Simulation summary

hafnium niobium copper silicide (HfNbCu2Si4) in #99 | PBEsol | bulk resistivity at room temperature: 20.3 μΩ-cm
scandium silver sulfide (ScAgS2) in #113 | PET-MAD-S 1.6 (machine-learned potential) | volume: 19.4 Å³ per atom